{"compound": "Tc4Os4CN", "space_group": "P3m1", "method": "DFT-r2SCAN", "shear elastic modulus [GPa]": 235, "Young's modulus of elasticity [GPa]": 588}
{"compound": "ordered Hf0.5Zr0.25Ti0.25N", "space_group": "R-3m", "method": "linear response in PBEsol", "λe-ph": 0.67}
{"compound": "CuAlO2", "space_group": "P6_3/mmc", "method": "DFT-HSE06", "BTE-calculated κ_latt in the direction of easiest heat flow at 300 K (DFT-HSE06) [W m-1 K-1]": 76.56}
{"compound": "MgAl2GeN4", "space_group": "Pmn2_1", "method": "DFT-r2SCAN", "heat of formation [eV atom⁻¹]": -1.18}
{"compound": "Ni5Al6O14", "space_group": "P-1", "method": "DFT-r2SCAN", "heat of formation [eV atom⁻¹]": -2.41}
{"compound": "BiAlSe2", "space_group": "R-3m", "method": "DFT-r2SCAN", "heat of formation [eV atom⁻¹]": -0.67}
{"compound": "CsK2P", "space_group": "P63mc", "method": "HSE06 with spin-orbit coupling where it matters, at 300 K", "HSE06 hole DOS mass [mₑ]": 4.37}
{"compound": "AgInTe2", "space_group": "I-42d", "expt.": "hole mobility = 100 cm²/(V s)", "method": "AMSET without the carriers' screening of phonons (r2SCAN's bands fitted to HSE06's, with spin-orbit coupling)", "p-type carrier mobility at 300 K computed with AMSET [cm²/(V s)]": 110, "(S²σ)_max for hole doping (AMSET, T = 300 K) [μW/(cm K²)]": 9.2, "Seebeck coefficient calculated with AMSET at 300 K and a hole concentration of 10¹⁹ cm⁻³ [μV/K]": 250, "figure of merit zT at 300 K and optimal hole doping, using an assumed value of κl": 0.22, "μh (AMSET, 300 K, second-best axis) [cm²/(V s)]": 97, "Fröhlich scattering rate for holes in the pristine material at 300 K [per ps]": 32.0}
{"compound": "ZnMnS2", "space_group": "Pmc2_1", "system": "(010)-oriented surface", "method": "DFT-r2SCAN", "specific surface energy [J m⁻²]": 0.48}
{"compound": "TiCu3Al", "space_group": "Cmcm", "method": "DFT-r2SCAN", "volume per atom [A^3/atom]": 13.0}
{"compound": "Sc9Al3O2", "space_group": "P-3m1", "method": "DFT-r2SCAN", "shear elastic modulus [GPa]": 58, "Young's modulus of elasticity [GPa]": 143}
{"compound": "Mg2Ti3C2O3", "space_group": "R-3m", "method": "DFT-r2SCAN", "volume per atom [A^3/atom]": 9.9}
{"compound": "SrLaGd2Cu2TaO10", "space_group": "P-1", "method": "derived from displacements and Berry phases for the dielectric response (r2SCAN+U)", "average frequency of the IR-active modes [cm⁻¹]": 43}
{"compound": "CaSnO3", "space_group": "R-3", "system": "temperature: 300", "expt.": "CaSnO3 (Pnma): thermal conductivity = 0.0327 W/(cm K) (ceramic, 318.7 K, sample density 5.08 g/cm3, water absorption 0.57%, longitudinal heat flow)", "method": "DFT-HSE06", "BTE-calculated κ_latt in the direction of easiest heat flow at 300 K (DFT-HSE06) [W m-1 K-1]": 12.78, "average isotopically pure lattice thermal conductivity at 300 K (BTE, HSE06) [W m-1 K-1]": 11.60, "four-phonon scattering rate normalized to the total rate for heat-carrying phonons at 300 K (BTE at the HSE06 level) [%]": 3.7, "MFP below which phonons contribute 50% of κ_lat at 300 K (HSE06, BTE) [nm]": 63.6, "BTE-calculated a-axis lattice thermal conductivity κL at T = 300 K at the HSE06 level [W m-1 K-1]": 12.78, "b-axis lattice thermal conductivity at 300 K (HSE06, phonon BTE) [W m-1 K-1]": 12.78}
{"compound": "Bi2Ge2O7", "space_group": "P2_1/c", "method": "DFT-r2SCAN", "ρ [g cm⁻³]": 6.94, "crystal binding energy relative to isolated atoms [eV atom⁻¹]": 4.51}
{"compound": "Sc2SnSe4", "space_group": "Pnma", "method": "r2SCAN+rVV10 with the gap of HSE06, with independent particles", "extinction coefficient k of the film at 365 nm": 2.15, "film refractive index at 365 nm": 4.17}